Mo₆TaTi₂ (C2/m) was studied in EAM (force field), where its atomic volume equals 16.2 Å³ per atom.
Within PBEsol, the AsSc₃Te₃(010) surface (P2₁/m) (thickness t = 3.9 Å) is found to have a calculated direct band gap of 0.849 eV.